* a-InGaZnO<sub>4</sub> (cooling rate 3 K/ps), In atom (neighbours O at 2.07, 2.10, 2.14, 2.19 and 2.27 Å; nearest metal Zn at 3.02 Å; 4.21 Å from the defect) at an O vacancy (charge +1; the missing O was bonded to 1 In, 1 Ga and 1 Zn; nearest metals In at 1.8 Å, Ga at 2.2 Å, Zn at 2.2 Å, Zn at 2.8 Å and Ga at 3.0 Å): LAK on r2SCAN geometries (remark: not checked against measurements; a learned potential made the glass; it may ionize in a larger cell; the isotropic part lacks core polarization; this form is never the stable one in HSE06) ¹¹⁵In isotropic hyperfine coupling constant 123 MHz, weakest principal hyperfine coupling to the indium-115 nucleus 122 MHz, ¹¹⁵In A-tensor principal value (middle by absolute value) 122 MHz, strongest principal hyperfine coupling to the indium-115 nucleus 125 MHz